a free-standing (110) film of 2 cation layers cut from tetragonal (P42/nmc) ZrO2, indexed on a 3.6 × 3.6 × 5.2 Å cell, with 2 H2O taken up on each face per 26 Å² cell by HSE06 on r2SCAN+rVV10 geometries (remark: the same calculation in r2SCAN+rVV10 missed its lab check; the bare film was held to its symmetry) → energy change from the bare film (per H2O taken up, negative if favorable) -2.248 eV
(0001) slab in vacuum with 4 cation layers cleaved from bulk wurtzite AlN (space group P6_3mc), 2×2 cell, with 3 × (F⁻ added on the positive face and H⁺ added on the negative face) per 33 Å² cell by LDA on r2SCAN+rVV10 geometries (remark: not checked against measurements; rough, as the bare film leaves this phase) → energy change from the bare film (per pair of charges put on the faces, taking up HF, negative if favorable) -3.233 eV
unsupported 6-cation-layer HfO2 (110) slab cleaved from the tetragonal P42/nmc phase, indexed on a 3.6 × 3.6 × 5.2 Å cell, with 1 × (O replaced by NH) on each face per 26 Å² cell by PBEsol on r2SCAN+rVV10 geometries (remark: not checked against measurements; the film left that phase as it relaxed, and what it became depends on the search; the bare film was held to its symmetry) → energy change from the bare film (per O replaced by NH, taking up NH3 and giving off H2O, negative if favorable) 0.120 eV
a free-standing (011) film of 8 cation layers cut from polar orthorhombic (Pca21) Hf0.5Zr0.5O2, polar axis c, Hf and Zr in alternate planes, with 1 × (O²⁻ added on the positive face and O²⁻ taken off on the negative face) per 37 Å² cell by one-shot HSE06 on r2SCAN+rVV10 orbitals and geometries (remark: not checked against measurements; includes the effect of the field from its faces' net charge; it may have no barrier to the lower form; rough, as the bare film leaves this phase; only metastable) → energy change from the bare film (per pair of charges put on the faces, negative if favorable) 2.019 eV